First-principles data

formula & space group & case & method & remark & result \\
\hline
amorphous In-Ga-Zn-O (In:Ga:Zn = 1:3:2) & - & Ga atom (bonded to 4 O; 3.05 Å from the defect) at interstitial H (charge -1; as a hydroxyl; nearest metals Ga at 2.4 Å, In at 2.7 Å, In at 2.8 Å, Ga at 3.1 Å and Zn at 3.4 Å) & LAK on r2SCAN geometries & such values missed their lab check; a learned potential made the glass; metals trap two of the electrons, and in HSE06 such forms are almost never as stable as charge +1 & NQCC C_Q for Ga-71 10.9 MHz \\
Si dangling bond with three Si back-bonds in the near-interface region of Si(001) covered by Si2N2O & - & 1.0 Å into the Si from interface 2, total charge +1, reaction: Si-H + H in a bond of the channel → bare Si + H2 & r2SCAN + transition-state theory with a kT/h prefactor & one path at one site in one model; the H2 is bound to the site; the reactants have a lower arrangement; the same calculation in HSE06 missed its lab check & base-10 logarithm of the zero-point-corrected forward rate in s⁻¹ at 125 °C 4.1; base-10 logarithm of the zero-point-corrected forward rate in s⁻¹ at 400 °C 8.0 \\
non-crystalline Ga-Zn oxide of metal composition Ga:Zn = 5:1 & - & O atom (bonded to 3 Ga; 3.53 Å from the defect) at interstitial H (charge -1; as a hydroxyl; nearest metals Ga at 2.3 Å, Zn at 2.8 Å, Ga at 3.0 Å, Ga at 3.1 Å and Ga at 3.1 Å) & LAK on r2SCAN geometries & such values missed their lab check; a learned potential made the glass; metals trap two of the electrons, and in HSE06 such forms are almost never as stable as charge +1 & ¹⁷O quadrupole coupling constant (C_Q) 4.97 MHz \\
CHCHCHCHCH adsorbed on Si-terminated NbSi2(10-12) & - & - & r2SCAN+rVV10//rev-vdW-DF2 & the same calculation in rev-vdW-DF2 missed its lab check & formation energy ΔEf with respect to gaseous CH4 and H2 5.46 eV \\
selenium diffusion along the Σ5 (210)[001] symmetric tilt grain boundary in fcc silver & - & - & RPBE & the same calculation in r2SCAN missed its lab check; may depend on the cell's width & energy difference between the substitutional Se–vacancy pair on Ag sites and the most stable state of Se there 0.04 eV \\
wurtzite ZnO with 25% Be on the cation sublattice & - & stress-free, one quasi-random Zn36Be12O48 cell, single domain & r2SCAN+rVV10 & - & unrelaxed-ion elastic constant C33 351 GPa \\
CH3CH(CH3)CH3 on the N/Ti-terminated (100) surface of TiN & - & - & rev-vdW-DF2 & this method missed its lab check & adsorption energy, with more negative values meaning stronger binding -0.41 eV; formation energy ΔEf with respect to gaseous CH4 and H2 1.49 eV \\
GaN & F-43m & slip by 1/2[1-10] on (110) & LDA on r2SCAN geometries & not checked against measurements & unstable SFE with out-of-plane relaxation only 3106 mJ/m² \\
reactant complex of the gas-phase ligand exchange MoH2Cp2 + Al(CH3)3 → MoH(CH3)Cp2 + AlH(CH3)2 & - & singlet & ωB97X-D3(BJ) & - & Al–H distance (bond formed in the reaction) 1.96 angstrom; Mayer bond order for the aluminum–hydrogen bond established in the course of the reaction 0.17 \\
rhombohedral P & - & - & RPBE & without dispersion, so weakly bound layers or chains may lie too far apart & lattice parameter a (hexagonal setting) 3.496 angstrom; c-axis length of the hexagonal unit cell 9.516 angstrom \\
clean Si(100)-p(2×2) with buckled dimers & - & C atom (bonded to 3 H and C; C-C 1.53 Å; one of 2 alike) of intact adsorbed AlEt3, coverage 0.85 per nm² & PBEsol ΔSCF on r2SCAN+rVV10 geometries & not checked against measurements; at best metastable, as a reacted form is lower & ΔBE(C 1s) vs. C bonded to 3 H and C in AlEt3(g) -1.45 eV \\
slab model of the orthorhombic Pca21 HfO2 (101) surface (free-standing, 8 cation layers) & - & polar axis c, with 2 × (OH⁻ added on the positive face and H⁺ added on the negative face) per 36 Å² cell & r2SCAN+rVV10 & not checked against measurements & average net cation charge from Bader analysis in cation layer 1, counted from the face with positive bound charge 2.60 e; average net cation charge from Bader analysis in cation layer 2, counted from the face with positive bound charge 2.65 e; average net cation charge from Bader analysis in cation layer 3, counted from the face with positive bound charge 2.66 e; average net cation charge from Bader analysis in cation layer 4, counted from the face with positive bound charge 2.66 e; average net cation charge from Bader analysis in cation layer 5, counted from the face with positive bound charge 2.66 e; average net cation charge from Bader analysis in cation layer 6, counted from the face with positive bound charge 2.66 e \\
KNi2In9 & P6/mmm & r2SCAN structure & LAK & - & Sharvin conductance per unit area through the (0001) plane 0.376 ×10¹⁵ S/m²; Sharvin conductance per unit area through the (10-10) plane 0.271 ×10¹⁵ S/m²; Sharvin conductance per unit area through the (11-20) plane 0.269 ×10¹⁵ S/m²; Sharvin conductance per unit area through the (10-11) plane 0.359 ×10¹⁵ S/m² \\
Ir & Fm-3m & substrate-free layer, 3 nm thick, parallel to the (110) plane, 22 atomic layers, 300 K, current along [001] & RPBE on rescaled r2SCAN geometries & not checked against measurements & ballistic conductance per unit width 49.5 G₀/nm; area-specific ballistic conductance G_bal/A 1.27 ×10¹⁵ S/m²; bulk-normalized ballistic conductance per area 0.631; conductivity relative to bulk at the same constant relaxation time 0.395 \\
bare CoSi2(111), ending in a Si-Co-Si trilayer & - & C atom (bonded to 3 H and C; one of 2 alike) of intact adsorbed AlMe2(OiPr), coverage 0.91 per nm² & r2SCAN+rVV10 & at best metastable, as a reacted form is lower & C-H bond distance 1.09 angstrom; d_C-C 1.51 angstrom; height along the surface normal, measured from the adsorbate-free slab's topmost heavy atom 3.4 angstrom \\
a-InGaZnO4 (cooling rate 270 K/ps) & - & O atom (neighbours Ga at 1.85 Å (which has 4 O), Ga at 1.85 Å (4 O), In at 2.26 Å (5 O); 2.37 Å from the defect) at an O vacancy (charge +2; the missing O was bonded to 2 Ga and 1 Zn; nearest metals Ga at 2.1 Å, Ga at 2.7 Å, Zn at 2.7 Å, Ga at 3.4 Å and Zn at 3.9 Å) & LAK ΔSCF on r2SCAN geometries & not checked against measurements; a learned potential made the glass; without the cell's charged background, about 0.2 eV higher per unit of positive charge & O 1s BE shift vs. mean O BE of the defect-free film 1.03 eV \\
a-Al2O3 with a surface OH coverage of 7.2 per nm² & - & Mo(CO)6 adsorbed on a full inhibitor layer of aniline (bound by aniline + OH* → C6H6N* + H2O; 4.5 per nm²), less one molecule per cell,, 1.11 nm² cell & transition-state theory on rev-vdW-DF2//r2SCAN+rVV10 & not checked against measurements; one patch of a glass that a learned potential made; the slab has a lower form; with estimated vibrations & log10[k_des,mol (s⁻¹)] at 150 °C 12.8 \\
loss of one H atom from adsorbed NHNH to the Hf/N-terminated HfN(100) surface, leaving NHN* and H* & - & - & harmonic transition-state theory on optB88-vdW//rev-vdW-DF2 & the same calculation in rev-vdW-DF2 missed its lab check on barriers; the program warned about an electronic state & log10 k_fwd (s⁻¹) at 200 °C 0.7; log10 k_fwd (s⁻¹) at 300 °C 2.8; log10 k_fwd (s⁻¹) at 400 °C 4.4; log10 of the reverse rate constant in s⁻¹ at 300 °C, per site at unit coverages 3.6; log₁₀ of the surface reaction probability per collision from the gas phase at 300 °C 0.0 \\
the reaction Ni(Cp)* → Ni* + (Cp)* on Ni(111) & - & - & harmonic transition-state theory on r2SCAN+rVV10//rev-vdW-DF2 & the same calculation in rev-vdW-DF2 missed its lab check on barriers & log10 k_fwd (s⁻¹) at 200 °C 7.3; log10 k_fwd (s⁻¹) at 300 °C 8.0; log10 k_fwd (s⁻¹) at 400 °C 8.6; log10 of the reverse rate constant in s⁻¹ at 300 °C, per site at unit coverages 9.7 \\
a-SiO2 with a surface OH coverage of 4.1 per nm² & - & reaction O-[C4H12NSi]* + Hf(NO3)4 → O-Hf(NO3)3* + [C4H12NSi]NO3 at a full inhibitor layer of bis(dimethylamino)dimethylsilane (bound by SiMe2(NMe2)2 + H* → SiC4H12N* + C2H7N; 2.1 per nm²), 1.45 nm² cell & r2SCAN+rVV10 & not checked against measurements; one patch of a glass that a learned potential made; the slab has a lower form & apparent activation energy relative to the separated reactants 1.70 eV; activation energy from the adsorbed state 2.24 eV; ΔE_rxn (separated reactants → adsorbed products) 0.10 eV; net reaction energy with reactants and products at infinite separation 0.55 eV \\
vacancy-compensated Al-doped Pca2₁ Hf0.5Zr0.5O2, Al on 6.25% of cation sites and vacancies on 1.56% of O sites & - & clamped to the polar phase's (111) plane at +1% biaxial strain, in its own lowest orientation, one quasi-random Hf15Zr15Al2O63 cell & LDA & not checked against measurements & min(apc, bpc, cpc) 4.991 angstrom; intermediate pseudo-cubic cell parameter 5.010 angstrom; max(apc, bpc, cpc) 5.205 angstrom \\
bare RuAl (110) substrate & - & C atom (bonded to F, and to 2 Ru of the surface) of intact adsorbed CF, coverage 1.00 per nm² & RPBE ΔSCF on r2SCAN+rVV10 geometries & its lab check passed, but had no case like this; at best metastable, as a reacted form is lower & C 1s core-electron binding energy (CEBE) from EF on a scale anchored to one measured line 285.48 eV \\
F on O's site in amorphous In-Zn oxide (In:Zn = 1:1) & - & at an O site originally bonded to Zn at 1.95 Å, In at 2.07 Å, Zn at 2.08 Å, In at 2.14 Å & HSE06 & a learned potential made the glass; not checked against measurements; one site in one model; the ion has left its site, so it's more like an interstitial near a neutral vacancy & transition level ε(+/-) measured down from the CBM -1.39 eV \\
isolated system of one neutral fluorine atom and one neutral xenon atom & - & lowest electronic state found & scalar-relativistic r2SCAN & - & E(HOMO) at a distance of 1.1 Å -3.07 eV; E(HOMO) at a distance of 1.2 Å -3.16 eV; E(HOMO) at a distance of 1.3 Å -3.30 eV; E(HOMO) at a distance of 1.4 Å -3.52 eV; E(HOMO) at a distance of 1.5 Å -3.88 eV; E(HOMO) at a distance of 1.6 Å -4.35 eV \\
ZnS & F-43m & (111) CTB, a rotation twin, under 2% compressive biaxial strain in the plane & HSE06 on r2SCAN geometries & not checked against measurements & fault energy per unit area 0.7 mJ/m² \\
4H-SiC & - & B_Si–O_C complex, 4H polytype, charge 0, spin 1/2, on the hexagonal site of C and the quasi-cubic site of Si, about Cs symmetry, nucleus: C with 4 Si at 1.88 to 1.90 Å, 4.4 Å from the atom with the most spin, mean of 2 alike & DD-PBE0 on HSE06 geometries & - & isotropic ¹³C hyperfine coupling constant 24.1 MHz; dipolar ¹³C hyperfine coupling constant T (A∥ = a_iso + 2T) 0.82 MHz; Voronoi spin population of the atom 0.011 electrons \\
tetragonal (P42/nmc) Hf0.5Zr0.5O2 with Sc on 6.25% of the cation sites and F on 3.12% of the anion sites & - & stress-free, one quasi-random Hf15Zr15Sc2O62F2 cell & GGA-PBEsol & the same calculation in r2SCAN+rVV10 missed its lab check & ΔE relative to the polar Pca2_1 phase 53.3 meV per formula unit \\
H monomer on W(110) & - & - & r2SCAN+rVV10 & not checked against measurements & Ead, free-atom reference (negative for exothermic adsorption) -3.219 eV \\
the (111)[1-10] symmetric tilt grain boundary in C11b MoSi2 & - & - & r2SCAN + Landauer transport & this method missed its lab check on pure metals' clean boundaries; sensitive to the cell, as the crystal has few channels & specific resistance (resistance × area) 14.0 fΩ m²; electron reflection coefficient R (mean) 63.0 %; Landauer–Büttiker conductance per unit area 0.04507 ×10¹⁵ S/m² \\
process e⁻ + Al(CF3)3 → Al(CF3)2 + CF3⁻ (dissociative attachment, gas phase) & - & - & PBE0-D3(BJ)//ωB97X-D3(BJ) & not checked against measurements & thermodynamic energy threshold E_thr at 0 K 1.47 eV \\
clean cobalt (0001) surface & - & tricarbonyl(trimethylenemethane)ruthenium adsorbed on a full inhibitor layer of acetylacetone (enol) (bound by Hacac → C5H7O2* + ½ H2; 2.7 per nm²), less one molecule per cell,, 1.47 nm² cell & rev-vdW-DF2//r2SCAN+rVV10 & not checked against measurements; the inhibitors move aside, over an unknown barrier & E_ads of the molecule (negative = bound) -2.09 eV \\
gas-phase dissociative electron attachment e⁻ + RhCp(CNMe) → RhCp + CNMe⁻ (as loosely held pieces) & - & CNMe: methyl isocyanide & r2SCAN-D4//ωB97X-D3(BJ) & not checked against measurements; a ground state's spin is unsure & thermodynamic energy threshold E_thr at 0 K 2.37 eV \\